Computed values

(110) Rb<sub>3</sub>BP<sub>2</sub> surface [C2/c, No. 15] by r²SCAN => surface energy 0.2 J/m^2
lutetium molybdenum oxide LuMoO<sub>4</sub> [P-1, No. 2] by r²SCAN0 => average volume per atom 12 Å3/atom